Computed values

Crystal & System & Method & Remark & Result \\
\hline
a free-standing (111) film of 6 cation layers cut from polar orthorhombic (Pca21) ZrO2 & polar axis c, with 1 × (OH⁻ added on the positive face and H⁺ added on the negative face) per 46 Å² cell & r²SCAN+rVV10 & not checked against measurements & polar displacement in the film's middle as a share of the bulk's (along the bulk's direction) 103 %; polar displacement of the cations relative to the anions in the film's middle (in-plane magnitude) 0.237 Å; polar displacement of the cations relative to the anions in the film's middle (toward the positive face) 0.181 Å \\
W(110) surface, bare before 14.2 F per nm² were added & one impact of a neutral 15 eV Ar atom, incident along the normal, on a line that passes 1.68 Å from F 1.6 Å above the top and 1.37 Å from F 1.3 Å above the top, slab at 0 K, at the moment of the greatest force on the projectile & r2SCAN & not checked against measurements; one trajectory, not a mean & potential energy (relative to the slab at rest and the projectile far away) 8.94 eV \\
C2H2 adsorbed on Rh(100) & - & detailed balance with unit sticking on RPBE//rev-vdW-DF2 & the same calculation in rev-vdW-DF2 missed its lab check on binding energies & log10 of the desorption rate constant in s⁻¹ (200 °C) -9.9; log10 of the desorption rate constant in s⁻¹ (300 °C) -5.3; log10 of the desorption rate constant in s⁻¹ (400 °C) -2.0 \\
complex of MoF4I with AlFI2 formed when MoF5 and AlI3 exchange ligands in the gas phase & doublet & ωB97X-D3(BJ) & - & entropy at 298 K and 1 bar relative to the separated reactants -176.9 J/(mol K); Mo-I distance (additional bond between the two reactants) 2.84 Å; Mo-I Mayer bond order (additional bond between the two reactants) 0.71; F-Al distance (additional bond between the two reactants) 1.77 Å; F-Al Mayer bond order (additional bond between the two reactants) 0.65; total Hirshfeld charge on the first reactant's atoms -0.25 e \\